## Zr<sub>4</sub>N<sub>3</sub> in C2/m, #12
DFT (r2SCAN) results
surface energy of the most stable facet and termination in the N-rich limit: 1.62 J m⁻²
WF of the most easily formed facet in its most stable termination at the nitrogen-rich chemical potential limit: 2.79 eV